{"formula": "CoWP", "sg": "#62", "case": "-0.5% uniaxial deformation along [010]", "xc": "CHGNet 0.3.0 (machine-learned potential)", "remark": "doubtful: it relaxed to a cell whose proportions differ from the given one's by over 8%", "elastic strain energy [meV per atom]": 0.019, "longitudinal stress in uniaxial tension (+) or compression (−) [GPa]": -0.197}
{"formula": "zirconium(IV) bromide", "sg": "#13", "case": "(001)-plane biaxial strain: +3%", "xc": "GLLB-SC", "remark": "doubtful", "hole conductivity effective mass (directional harmonic mean) [mₑ]": 1.753}
{"formula": "AlBN₂", "sg": "#156", "xc": "PBE", "lattice parameter a [Å]": 2.870, "cell parameter along the c axis [Å]": 4.682, "crystallographic density Dx [g/cm3]": 3.271, "average nearest-neighbor distance [Å]": 1.649}
{"formula": "InBN₂", "sg": "#156", "xc": "PBEsol", "remark": "doubtful: the cell is unstable against strain in DFT", "C11 [GPa]": 30.81, "C12 [GPa]": 330.4, "C13 [GPa]": 110.0, "C33 [GPa]": 563.4, "C44 [GPa]": 49.00}